First-principles data

| formula | symmetry | system | method | remark | result |
|---|---|---|---|---|---|
| gas-phase reaction Zr(OMe)3(OSiMe3) → Zr(OMe)3 + OSiMe3 | - | - | a collision-limit estimate on CCSD(T)//PBE0-D3(BJ) | not checked against measurements | upper limit of log10 k∞ (k∞ in s⁻¹) at 200 °C -41.1; upper limit of log10 k∞ (k∞ in s⁻¹) at 300 °C -30.3; upper limit of log10 k∞ (k∞ in s⁻¹) at 400 °C -22.7 |
| beta-silicon nitride | - | As_N, on the N site with 3 Si neighbours at a mean 1.74 Å, net spin 1 μB at charge -1 and 0 μB at charge -2, in a metastable form at charge -1 | DD-r2SCAN | one charge is never the lowest (negative U); such barriers missed their lab check, and real ones can be far lower | E_b,n (classical, CC diagram, q = -1 before capture) 0.57 eV; activation barrier for capture of an electron at charge -1, Marcus model 0.71 eV |
| reaction H₂O₂ + Hf(OH)₃(NHHf(OH)₃) → Hf(OH)₃(OOH) + Hf(OH)₃(NH₂) in aqueous solution | - | undissociated molecules at 1 mol/L in pure water, no explicit solvent | PBE0-D3(BJ)/SMD//B3LYP-D4 | checked against only a few measurements | G(products) − G(reactants) at 25 °C -52.7 kJ/mol |
| HCN adsorbate on the Co/Si-terminated CoSi₂(110) facet | - | - | RPBE//rev-vdW-DF2 | the same calculation in rev-vdW-DF2 missed its lab check on binding energies | harmonic-oscillator adsorption free energy at 10 Pa, 200 °C 0.49 eV; harmonic-oscillator adsorption free energy at 10 Pa, 300 °C 0.75 eV; harmonic-oscillator adsorption free energy at 10 Pa, 400 °C 1.01 eV |
| silicon | - | Bi_Si–Nᵢ pair, charge +1, Cs symmetry, atom: the defect's N, with 3 Si as neighbours | r²SCAN | - | on-site IFC along the stiffest principal axis (rest of the lattice fixed) 36.8 eV/Å²; intermediate principal value of the onsite force-constant tensor Φ_ii (all other atoms clamped) 22.8 eV/Å²; on-site force constant along the softest direction (all other atoms fixed) 3.27 eV/Å² |
| oxidation of the Ge–H bond in the SiGe cluster model GeH(SiH₃)(OH)–H by HO₂⁻ in water | - | 3 further explicit waters, etchant at 1 mol/L, multistep oxidation | ωB97M-V/SMD//B3LYP-D4 | this method missed its lab check | E_elec(RC) rel. to isolated reactants -35.4 kJ/mol; E_el(adduct intermediate) − E_el(separated reactants) -40.6 kJ/mol; E_el(product complex) − E_el(separated reactants) -419.4 kJ/mol |
| H-covered Si(001)-2×1, strained by −1.5% in its plane | - | neutral Sb atom on Si's site, 2.29 nm² cell | r2SCAN+rVV10 | - | change in the cell's outward dipole (with Sb in the second atomic layer, from the slab with Sb in the ninth atomic layer) 0.43 e Å; change in the cell's outward dipole (with Sb in the top atomic layer, without that site's H, from the slab with Sb in the ninth atomic layer) 0.04 e Å |
| gaseous SiEt(NMe2)⁺ | - | doublet, cation of: (dimethylamido)(ethyl)silicon | ωB97X-D3(BJ) | - | Hirshfeld atomic charge of Si 0.60 e; net Hirshfeld charge on the Et ligand 0.17 e; Hirshfeld charge of the dimethylamido group 0.23 e; Hirshfeld spin population on the Si atom 0.74; Hirshfeld spin density on the ethyl group 0.19; Hirshfeld spin population on the dimethylamido ligand 0.07 |
| polar orthorhombic (Pca21) ZrO₂ with Ti on 12.5% of the cation sites | - | stress-free, one quasi-random Zr28Ti4O64 cell, single domain, axis 1 the long one and 3 along the polarization as counted from fluorite | HSE06 | not checked against measurements | piezoelectric constant e33 -3.21 C m⁻²; piezoelectric constant e31 -5.42 C m⁻²; piezoelectric constant e32 -3.62 C m⁻²; piezoelectric constant e15 -0.66 C m⁻²; piezoelectric constant e24 0.51 C m⁻² |
| model native oxide of Cu: Cu₂O(100), bridging OH coverage 5.6 per nm² | - | reaction RuCp2 → C10H9Ru* + H* (by C-H scission; RuCp2 = bis(cyclopentadienyl)ruthenium), 1.43 nm² cell, gas at 10 Pa | transition-state theory on r2SCAN+rVV10 | this method missed its lab check on sticking probabilities; a by-product's leaving isn't counted; a higher saddle may lie on the way; the product can fall back, so it assumes a further step that takes 1 s | log10(net TOF / s⁻¹) at 150 °C, without competing reactions -7.7; log10(net TOF / s⁻¹) at 250 °C, without competing reactions -6.1; log10(net TOF / s⁻¹) at 350 °C, without competing reactions -5.3; log10(net TOF / s⁻¹) at 450 °C, without competing reactions -6.0 |
| an O vacancy with added 2 H near the interface of amorphous Al2O3 on amorphous InGa3Zn2O8 | - | 1.1 Å into the amorphous InGa3Zn2O8 from interface 1 | HSE06 | one site in one model; a lower structure may be missing; includes a wider rearrangement of the stack; not checked against measurements | total binding energy with respect to 2 isolated H atoms (positive = stable), with the charge state held at +2 5.13 eV; binding energy of 2 H relative to free atoms (positive = bound), with the Fermi level at the conduction band minimum of amorphous InGa₃Zn₂O₈ 5.13 eV |
| the gas-phase dissociation SiHEt⁺ → SiEt⁺ + H | - | - | ωB97M-V//ωB97X-D3(BJ) | not checked against measurements | D(0 K) 1.77 eV |
| amorphous In-Ga-Zn-O (In:Ga:Zn = 2:1:2) | - | O atom (bonded to 3 In and 1 Zn; 3.50 Å from the defect) at interstitial H (charge -1; as H on metal; nearest metals In at 1.8 Å, Zn at 1.8 Å, In at 3.0 Å, Zn at 3.1 Å and Zn at 3.2 Å) | LAK on r2SCAN geometries | such values missed their lab check; a learned potential made the glass; usually not the lowest form at this charge | ¹⁷O quadrupole coupling C_Q (eQV_zz/h) -2.11 MHz |
| OH-terminated amorphous SiO₂ (4.1 OH nm⁻²) | - | reaction O-H* + Hf(NMe2)4 → O-Hf(NMe2)3* + HNMe2 (Hf(NMe2)4 = tetrakis(dimethylamido)hafnium) at a full inhibitor layer of CF3COOH (bound by CF3COOH + OH* → C2O2F3* + H2O; 3.4 per nm²), less one molecule per cell,, 1.45 nm² cell | rev-vdW-DF2//r2SCAN+rVV10 | not checked against measurements; one patch of a glass that a learned potential made; the slab has a lower form | reaction energy before product desorption, relative to the separated reactants -1.35 eV; reaction energy including product desorption, relative to the separated reactants -1.02 eV |
| a-InGaZnO₄ model prepared by cooling at 270 K/ps | - | O atom (bonded to 1 In, 1 Ga and 2 Zn at 1.93 to 2.19 Å), defect-free, quenched sample 1 | LAK on r2SCAN geometries | such values missed their lab check; a learned potential made the glass | ¹⁷O quadrupole coupling C_Q (eQV_zz/h) 1.13 MHz |
| zinc blende Ge₀.₅Si₀.₅ | F4̄3m | Hf_Si, ordered model, neutral | HSE06 (partly with r2SCAN force constants) + T-matrix and Boltzmann transport | the same calculation in r2SCAN missed its lab check; from a small supercell, whose images affect the defect strongly; the real, disordered material conducts heat much less well | lattice thermal conductivity (LTC) with 1 × 10^17 defects/cm^3 at T = 300 K 129 W/mK; κ_ph (T = 300 K, n_def = 1 × 10¹⁸ cm⁻³) 113 W/mK; 300 K lattice thermal conductivity at a defect density of 1E19 cm-3 74.0 W/mK; phonon thermal conductivity at 300 K and a defect density of 1 × 10²⁰ cm⁻³ 31.8 W/mK |
| reaction Ru(EtCp)(dmpd)* → Ru(dmpd)* + (EtCp)* on Ru(0001) precovered with 1.3 (EtCp) per nm² | - | 1.59 nm² cell, dmpd: 2,4-dimethylpentadienyl | r2SCAN+rVV10//rev-vdW-DF2 | the same calculation in rev-vdW-DF2 missed its lab check on clean surfaces' barriers; any barrier to entering the layer is left out; DFT didn't follow the whole path; the saddle is mainly another motion than the bond's breaking | saddle-point energy with respect to the gaseous reactant -0.27 eV |
| single iridium adatom on suspended monolayer MoTe₂ (1H polytype) without defects | - | at its deepest site | r2SCAN+rVV10 | - | distance of the atom from the monolayer mid-plane 0.00 Å; Ir Bader charge -0.58 e; m_Hirshfeld(Ir) 0.06 μ_B; net spin magnetization 1 μ_B; distance of closest approach between Ir and Mo atoms 2.48 Å; distance of closest approach between Ir and Te atoms 2.59 Å |
| rutile-type TiO₂–SiO₂ superlattice with (100) interfaces | - | 5 and 1 cation planes in turn, stress-free, space group P2/m, the ideal rutile cell's axes, single domain at 0 K and fixed strain | r2SCAN+rVV10 with PBEsol's Born charges and ε∞ | this method missed its lab check; undoped rutile TiO2 comes out much too soft | finite-field dielectric constant along the stacking direction between ±1 MV/cm 63.7; field-induced out-of-plane polarization at 1 MV/cm 5.55 μC/cm²; energy storage density (ESD) for a cross-plane field of 1 MV/cm 2.77 J/cm³ |
| the gas-phase reaction AuMe3(PMe3) + H2O → AuMe2(OH)(PMe3) + CH4 | - | - | transition-state theory on ωB97M-V//PBE0-D3(BJ) | not checked against measurements; the barrier from the reactants' complex may be much higher | log10(k_obs/s⁻¹) under pseudo-first-order conditions, 100 Pa co-reactant, 200 °C -12.1; log10(k_obs/s⁻¹) under pseudo-first-order conditions, 100 Pa co-reactant, 300 °C -9.5; log10(k_obs/s⁻¹) under pseudo-first-order conditions, 100 Pa co-reactant, 400 °C -7.7 |
| O vacancy near the interface of SiO₂ on Si₀.₅Ge₀.₅(001) strained to Si | - | 2.7 Å into the amorphous SiO2 from interface 1, at a site bonded to 2 Si | HSE06 | one site in one model | total spin magnetization in charge state 0 0.00 μ_B; R_min(Si-Si) across the vacancy (charge 0) 2.41 Å |
| wurtzite AlN | - | (0001) film at -3% biaxial strain | r2SCAN+rVV10 | not checked against measurements | clamped static relative permittivity perpendicular to the c axis 7.34; ε_33^S (static) 8.66 |
| beta-gallium oxide | - | S_O, charge 0, on the O site with 3 Ga at 1.84 to 1.94 Å | r²SCAN | such values missed their lab check, which had only other elements | initial-state Ga 2p core-level binding energy shift relative to the pristine crystal for an atom 2.2 Å from the defect center 0.33 eV; Ga 2p core-electron binding energy shift ΔCEBE referenced to defect-free bulk (initial-state model, mean of 2 atoms at a distance of 2.3 Å from the defect centre) 0.20 eV; Ga 2p core-electron binding energy shift ΔCEBE referenced to defect-free bulk (initial-state model, mean of 2 atoms at a distance of 2.9 Å from the defect centre) 0.01 eV |
| clean (110) surface of molybdenum | - | reaction Mo(CO)6 → Mo(CO)6* (between the inhibitors) at a full inhibitor layer of (dimethylamino)trimethylsilane (bound by SiMe3(NMe2) → SiC5H14N* + ½ H2; 2.0 per nm²), 1.54 nm² cell | optB88-vdW//r2SCAN+rVV10 | not checked against measurements; its electronic state is in doubt; the inhibitors move aside, over an unknown barrier; the top may be a constrained point on the way into the layer | E_TS − E_IS, with the adsorbed state as initial state (IS) 0.84 eV |